compound, space group, system, method, result, expt.
SeAt, "P-1, triclinic", -, HSE06+D3(BJ), computed min. direct gap 1.677 eV, -
TiSi2-type RuAl2, -, under biaxial strain of -0.5% in the (100) plane, HSEsol, computed min. direct gap 1.784 eV; strain energy 1.025 meV per atom; mean in-plane normal stress in the tension-positive convention -2.271 GPa, -
InGaAlP3, "P3m1, trigonal", -, WC, computed min. direct gap 1.030 eV, -
YScGe2O7, "C2, monoclinic", "-2.4% biaxial strain parallel to (001), zero out-of-plane strain", hybrid DFT (HSE06), computed min. direct gap 6.234 eV; strain energy 15.84 meV per atom; mean in-plane normal stress in the tension-positive convention -8.384 GPa, -
NaLiCd3O4, "Cm, monoclinic", -, DFT-LDA, computed min. direct gap 0.485 eV, -
Cd2GeTe4, "I-4, tetragonal", -, optB88-vdW, computed min. direct gap 0.258 eV, -
Ba2GeSe4, "Ama2, orthorhombic", "-2.4% biaxial strain parallel to (001), zero out-of-plane strain", HISS, computed min. direct gap 3.173 eV, -
Li2GeMoN4, "I-4, tetragonal", under biaxial strain of +2% in the (001) plane, DD-RSH-CAM, computed min. direct gap 3.520 eV, -
Ca2Zn3SSe4, "R3m, rhombohedral", -, DFT (r2SCAN), computed min. direct gap 1.949 eV, -
chalcopyrite ZnGeAs2, I-42d, -3% uniaxial strain along [100], GLLB-SC, computed min. direct gap 0.380 eV, "unstrained ZnGeAs2 (chalcopyrite, I-42d): band gap = 1.16 eV"
hexagonal GST-147, "P-3m1, trigonal", uniaxial [11-20] strain of +0.75%, r2SCAN+rVV10, computed min. direct gap 0.329 eV, -
NaCa2CsCl6, R3, on the lattice of NaSr2CsCl6, hybrid DFT (HSE06), computed min. direct gap 6.300 eV, -